First-principles data

MACE-MPA-0 (machine-learned potential) run on (100)-oriented CeAgAs₂ surface [P4/nmm], 6.1-Å-thick slab finished: surface energy per unit area = 1.1 J m-2